DFT results

We ran HSE06 ΔSCF on r2SCAN+rVV10 geometries on a surface Zr atom (bonded to 6 O, and to Cl of the adsorbate; 1.3 Å below the adsorbate-free surface's top heavy atom; one of 4 alike) beside reacted WCl6 (split into Cl5W (on O and Zr) and Cl (on Zr)) on clean m-ZrO2(-111) (coverage 0.75 × 10¹⁴ cm⁻²) (remark: its lab check passed, but had no case like this; its calibration, in a metal, may not carry over; other products may be lower; less sure for a transition metal in a compound) and found that its BE(Zr 3d5/2) relative to E_vac of the surface prior to adsorption (single-line experimental calibration) is 186.77 eV.